At the PBEsol level, a free-standing 2.97 nm thick (0001) film of Co (P63/mmc) (15 atomic layers, 300 K, current along [1-100]) (remark: not checked against measurements) shows a ballistic conductance divided by width (Gb/W) of 42.9 G₀/nm, a ballistic conductance per unit area of 1.12 ×10¹⁵ S/m², a ratio of ballistic conductance per cross-sectional area to that of the bulk of 1.03, an electrical conductivity normalized to the bulk value for the same constant relaxation time of 1.02 and a relative contribution of the majority spin channel to the total ballistic conductance of 42 %.
At the r2SCAN level, a free-standing 2.38 nm thick (111) film of gold (Au) (Fm-3m) (10 atomic layers, 300 K, current along [10-1]) (remark: not checked against measurements) shows a ballistic conductance divided by width (Gb/W) of 27.8 G₀/nm, a ballistic conductance per unit area of 0.903 ×10¹⁵ S/m², a ratio of ballistic conductance per cross-sectional area to that of the bulk of 1.00 and an electrical conductivity normalized to the bulk value for the same constant relaxation time of 0.964.